Computed values

Task: estimate the HLE16 result for CsKRb2Ag4Te4 (space group I4mm) (remark: doubtful).
Answer: hole mass (harmonic mean over directions) 0.857 m_e

Q: What does r2SCAN give for In2PAs (space group R-3m)?
A: The hole mass (harmonic mean over directions) is 0.104 m_e.

Task: estimate the WC result for CsScS2 (space group R-3m).
Answer: hole mass (harmonic mean over directions) 0.501 m_e

Q: What does LDA give for LiAg2NbSe2S2 (space group P2) (remark: doubtful)?
A: The hole mass (harmonic mean over directions) is 0.741 m_e.

Task: estimate the r2SCAN+D3(BJ)-ATM result for RbGaBr2Cl (space group P-1) (remark: doubtful).
Answer: hole mass (harmonic mean over directions) 1.934 m_e

Q: What does PBEsol+U give for Sr2LaFeO6 (space group Fm-3m) (remark: not the ground state; doubtful)?
A: The hole mass (harmonic mean over directions) is 1.809 m_e.

Task: estimate the AK13 result for KLiO (space group P4/nmm) (remark: doubtful).
Answer: hole mass (harmonic mean over directions) 2.725 m_e

Q: What does LDA give for Y2C3N6 (space group C2/m) (remark: doubtful)?
A: The hole mass (harmonic mean over directions) is 1.407 m_e.